Q: What does r2SCAN give for an O vacancy plus added NH near the interface between amorphous Al2O3 and the amorphous InGaZnO4 beneath it (0.2 Å into the amorphous InGaZnO4 from interface 1) (remark: one site in one model; shallow levels aren't counted; the passivant doesn't stay bonded at the defect; the defect moves or rebonds away from this site; includes a wider rearrangement of the stack; a more oxidized form may be more stable)?
A: The stable charge state q at E_F = E_V (amorphous InGaZnO4) is 6 e.

Q: What does HISS give for an O vacancy plus added NH near the interface between amorphous SiO2 and the amorphous InGaZnO4 beneath it (3.3 Å into the amorphous InGaZnO4 from interface 1) (remark: one site in one model; shallow levels aren't counted; the passivant doesn't stay bonded at the defect; includes a wider rearrangement of the stack; a more oxidized form may be more stable; its depth differs with its charge)?
A: The stable charge state q at E_F = E_V (amorphous InGaZnO4) is 6 e.